First-principles data

AcAl3 (space group P63/mmc), (11-20) surface; r²SCAN; surface energy: 1.09 J/m²
Cs<sub>4</sub>AsCl<sub>3</sub> (space group P2<sub>1</sub>), (001) slab; r2SCAN+rVV10; surface energy: 0.15 J/m²
Cs<sub>4</sub>Mg<sub>3</sub>GeI<sub>12</sub> (space group R-3m), (01-15) slab; r2SCAN+rVV10; surface energy: 0.19 J/m²
Ta<sub>5</sub>Ag (space group C2/m), (001) slab; r²SCAN; surface energy: 0.85 J/m²